Within HSE06, an added B atom (bonded to 1 O at 1.35 Å and 2 Si at 2.08 Å; 1.0 Å into the Si from the Si/SiO2 interface at the channel's lower face) at a Si dangling bond (backed by two Si and one O) with B in place of the Si (charge 0; 1.0 Å into the Si from the Si/SiO2 interface at the channel's lower face) in a stack of La-doped HfO2/SiO2 on Si(001) (remark: one small model of the interface) is found to have an intrinsic-atomic-orbital (IAO) charge of B (ground state) of 0.05 e.